Calculated properties

hexagonal WTa<sub>3</sub>N<sub>4</sub> in P-6m2, spin-orbit: if heavy; the Boltzmann equation for a metal (on r2SCAN's electron-phonon coupling, with PBEsol's spin-orbit correction); r2SCAN electron-phonon resistivity at room temperature, SOC-corrected where applicable 19.91 μΩ-cm; phonon-limited resistivity at room temperature along the most conductive direction (r2SCAN, with any spin-orbit correction) 19.44 μΩ-cm; maximum-to-minimum directional resistivity ratio from r2SCAN with any spin-orbit coupling correction 1.08; electronic mean free path ℓ at room temperature from r²SCAN, with any spin–orbit coupling correction included 8.5 nm; τ<sub>Drude</sub> (300 K, r2SCAN, SOC-corrected where applicable) 14.0 fs; ρ(300 K) for 8 nm × 8 nm wire (r2SCAN, SOC-corrected where applicable) 34.9 μΩ-cm
tetragonal Ag<sub>2</sub>Na<sub>4</sub>O in I4/mmm, spin-orbit: if heavy; phonons alone in r2SCAN, at 300 K; r2SCAN electron-phonon resistivity at room temperature, SOC-corrected where applicable 12.03 μΩ-cm; electronic mean free path ℓ at room temperature from r²SCAN, with any spin–orbit coupling correction included 26.8 nm
tetragonal Ta<sub>2</sub>GeSi<sub>3</sub> in P4mm, spin-orbit: if heavy; the Boltzmann equation for a metal (on r2SCAN's electron-phonon coupling, with PBEsol's spin-orbit correction); r2SCAN electron-phonon resistivity at room temperature, SOC-corrected where applicable 10.92 μΩ-cm; phonon-limited resistivity at room temperature along the most conductive direction (r2SCAN, with any spin-orbit correction) 9.72 μΩ-cm; maximum-to-minimum directional resistivity ratio from r2SCAN with any spin-orbit coupling correction 1.49; electronic mean free path ℓ at room temperature from r²SCAN, with any spin–orbit coupling correction included 13.1 nm; τ<sub>Drude</sub> (300 K, r2SCAN, SOC-corrected where applicable) 14.3 fs; ρ(300 K) for 8 nm × 8 nm wire (r2SCAN, SOC-corrected where applicable) 26.2 μΩ-cm
rhombohedral ZnCu<sub>3</sub>Mg<sub>2</sub> in R-3m, spin-orbit: if heavy; phonons alone in r2SCAN, at 300 K; r2SCAN electron-phonon resistivity at room temperature, SOC-corrected where applicable 4.85 μΩ-cm; electronic mean free path ℓ at room temperature from r²SCAN, with any spin–orbit coupling correction included 19.5 nm
Ca2ScN2 in P-3m1, spin-orbit: if heavy; phonons alone in r2SCAN, at 300 K; r2SCAN electron-phonon resistivity at room temperature, SOC-corrected where applicable 6.16 μΩ-cm; electronic mean free path ℓ at room temperature from r²SCAN, with any spin–orbit coupling correction included 71.6 nm
tetragonal InAgMg<sub>2</sub> in P4/mmm, spin-orbit: if heavy; phonons alone in r2SCAN, at 300 K; r2SCAN electron-phonon resistivity at room temperature, SOC-corrected where applicable 8.24 μΩ-cm; electronic mean free path ℓ at room temperature from r²SCAN, with any spin–orbit coupling correction included 13.5 nm
rhombohedral Al<sub>2</sub>Mg<sub>2</sub>B<sub>6</sub>O in R-3m, spin-orbit: if heavy; phonons alone in r2SCAN, at 300 K; r2SCAN electron-phonon resistivity at room temperature, SOC-corrected where applicable 3.89 μΩ-cm; electronic mean free path ℓ at room temperature from r²SCAN, with any spin–orbit coupling correction included 70.4 nm
CsAu3In6 in R-3m, spin-orbit: if heavy; the Boltzmann equation for a metal (on r2SCAN's electron-phonon coupling, with PBEsol's spin-orbit correction); r2SCAN electron-phonon resistivity at room temperature, SOC-corrected where applicable 23.93 μΩ-cm; phonon-limited electrical resistivity at room temperature in the lowest-resistivity direction 16.38 μΩ-cm; resistivity anisotropy ρ<sub>max</sub>/ρ<sub>min</sub> 18.96; electronic mean free path ℓ at room temperature from r²SCAN, with any spin–orbit coupling correction included 10.1 nm; τ<sub>Drude</sub> (300 K, r2SCAN, SOC-corrected where applicable) 12.0 fs; ρ(300 K) for 8 nm × 8 nm wire (r2SCAN, SOC-corrected where applicable) 30.2 μΩ-cm
orthorhombic Sc<sub>3</sub>GeTe<sub>2</sub> in Immm, spin-orbit: if heavy; the Boltzmann equation for a metal (on r2SCAN's electron-phonon coupling, with PBEsol's spin-orbit correction); r2SCAN electron-phonon resistivity at room temperature, SOC-corrected where applicable 26.51 μΩ-cm; phonon-limited resistivity at room temperature along the most conductive direction (r2SCAN, with any spin-orbit correction) 23.20 μΩ-cm; maximum-to-minimum directional resistivity ratio from r2SCAN with any spin-orbit coupling correction 1.40; electronic mean free path ℓ at room temperature from r²SCAN, with any spin–orbit coupling correction included 8.6 nm; Drude relaxation time at room temperature 15.8 fs; ρ(300 K) for 8 nm × 8 nm wire (r2SCAN, SOC-corrected where applicable) 36.1 μΩ-cm
tetragonal dizirconium silicide in I4/mcm, spin-orbit: if heavy; phonons alone in r2SCAN, at 300 K; r2SCAN electron-phonon resistivity at room temperature, SOC-corrected where applicable 20.46 μΩ-cm; electronic mean free path ℓ at room temperature from r²SCAN, with any spin–orbit coupling correction included 9.9 nm
orthorhombic AlTiSi in Cmcm, spin-orbit: if heavy; phonons alone in r2SCAN, at 300 K; r2SCAN electron-phonon resistivity at room temperature, SOC-corrected where applicable 14.38 μΩ-cm; electronic mean free path ℓ at room temperature from r²SCAN, with any spin–orbit coupling correction included 11.7 nm
cubic Tc<sub>2</sub>VTi in Fm-3m, spin-orbit: if heavy; phonons alone in r2SCAN, at 300 K; r2SCAN electron-phonon resistivity at room temperature, SOC-corrected where applicable 9.04 μΩ-cm; electronic mean free path ℓ at room temperature from r²SCAN, with any spin–orbit coupling correction included 8.8 nm
cubic CuPtMg<sub>2</sub> in Fm-3m, spin-orbit: if heavy; the Boltzmann equation for a metal (on r2SCAN's electron-phonon coupling, with PBEsol's spin-orbit correction); r2SCAN electron-phonon resistivity at room temperature, SOC-corrected where applicable 6.51 μΩ-cm; phonon-limited resistivity at room temperature along the most conductive direction (r2SCAN, with any spin-orbit correction) 6.51 μΩ-cm; maximum-to-minimum directional resistivity ratio from r2SCAN with any spin-orbit coupling correction 1.00; electronic mean free path ℓ at room temperature from r²SCAN, with any spin–orbit coupling correction included 16.1 nm; Drude relaxation time at room temperature 13.6 fs; ρ(300 K) for 8 nm × 8 nm wire (r2SCAN, SOC-corrected where applicable) 18.2 μΩ-cm
hexagonal Sc<sub>2</sub>SiBSe in P-6m2, spin-orbit: if heavy; phonons alone in r2SCAN, at 300 K; r2SCAN electron-phonon resistivity at room temperature, SOC-corrected where applicable 19.79 μΩ-cm; electronic mean free path ℓ at room temperature from r²SCAN, with any spin–orbit coupling correction included 9.0 nm
hexagonal Hf<sub>3</sub>B<sub>4</sub>Se in P-6m2, spin-orbit: if heavy; the Boltzmann equation for a metal (on r2SCAN's electron-phonon coupling, with PBEsol's spin-orbit correction); r2SCAN electron-phonon resistivity at room temperature, SOC-corrected where applicable 11.67 μΩ-cm; phonon-limited resistivity at room temperature along the most conductive direction (r2SCAN, with any spin-orbit correction) 10.40 μΩ-cm; maximum-to-minimum directional resistivity ratio from r2SCAN with any spin-orbit coupling correction 1.48; electronic mean free path ℓ at room temperature from r²SCAN, with any spin–orbit coupling correction included 30.2 nm; Drude relaxation time at room temperature 38.0 fs; ρ(300 K) for 8 nm × 8 nm wire (r2SCAN, SOC-corrected where applicable) 41.0 μΩ-cm
hexagonal Zr<sub>4</sub>AlN<sub>3</sub> in P6<sub>3</sub>/mmc, spin-orbit: if heavy; phonons alone in r2SCAN, at 300 K; r2SCAN electron-phonon resistivity at room temperature, SOC-corrected where applicable 63.54 μΩ-cm; electronic mean free path ℓ at room temperature from r²SCAN, with any spin–orbit coupling correction included 5.1 nm